1. TlBiTeSe (space group C2/m, No. 12): PBEsol mean interatomic distance between selenium and its 6 nearest neighbouring atoms 3.088 Å, mean interatomic distance between tellurium and its 6 nearest neighbouring atoms 3.226 Å